Computed values

Formula  Space group  Functional  Result
orthorhombic Li$_3$AuS$_2$  Ibam, no. 72  r2SCAN+D4, averaged at 300 K  mean hole effective mass m$_h$* 0.48 m_0
rhombohedral Li$_3$Cu$_2$P$_2$  R$\bar{3}$m, no. 166  r2SCAN  average volume per atom 14.3 Å³ per atom